DFT results

Q: What does r2SCAN give for the (312) surface of Nb6IrSi (Pm-3)?
A: The surface energy per unit area is 2.5 J/m2.

Q: What does r2SCAN give for the (012) surface of TcRuB4 (Pmmn)?
A: The surface energy per unit area is 3.2 J/m2.